DFT results

[r2SCAN meta-GGA] WCoB [Pnma], (210) surface, no spin: surface formation energy = 3.41 J m-2